Simulation summary

* Y2ZrCo2 (Immm): GGA-PBEsol K0 95 GPa
* Mo₄Ti₃HfC₈ (No. 10), neutral C vacancy (site 1 of 3), 32-atom simulation cell, with respect to the elemental phases: GGA-PBEsol ΔEf -0.31 eV
* Al₂CuAgSe₄ (No. 121), (100) face, 14.0 Å thin film: DFT-LDA (remark: doubtful: it includes the strain energy of another functional's geometry) surface energy 1.08 J/m²
* KGeVCl₆ (No. 149), neutral interstitial Cl, 27 atoms per supercell: vdW-DF-C09 net spin magnetisation per cell 5 μ_B, maximum local spin moment 1.697 μ_B
* In2AlNP2 (P1): r2SCAN meta-GGA calculated electronic gap between occupied and empty levels 0.000 eV
* VB₃ (No. 12), (001) face, 11.0 Å thin film: mBEEF (remark: doubtful: it includes the strain energy of another functional's geometry) surface energy 3.58 J/m²
* AuFeSr₂O₆ (No. 148): r2SCAN+rVV10 (remark: not the ground state) calculated electronic gap between occupied and empty levels 0.045 eV
* SnCaF₆ (No. 225), (001) face, 8.4 Å thin film: r2SCAN meta-GGA calculated Eg (direct) 6.184 eV
* ScAgGa (P-62m), (10-10) surface, 6.4 Å film: r2SCAN meta-GGA calculated band gap 0.00 eV
* Ga₂V₃TaC₂ (No. 156), (112̄0) face, 7.4 Å thin film: HSE06 hybrid DFT (remark: doubtful: it includes the strain energy of another functional's geometry) surface energy 2.76 J/m²
* GaCo₂Cr Heusler alloy, Si-for-Ga substitution, site fraction 1/8: GGA-PBEsol electronic DOS in a window of about ±0.4 eV centered on the Fermi energy 0.918 states/eV per atom, spin polarization ratio near the Fermi energy 83.24 %, net spin magnetisation per cell 25.04 μ_B, maximum local spin moment 1.691 μ_B
* Hf5Si4 (P63/mcm), As substituting for Si (8-fold site), 4.17% As: HSE06 hybrid DFT electronic DOS in a window of about ±0.4 eV centered on the Fermi energy 0.330 states/eV per atom